{"compound": "CoPt5Zn4", "space_group": "P4/mmm", "method": "GGA-PBEsol", "magnetization M [μB/atom]": 0.24}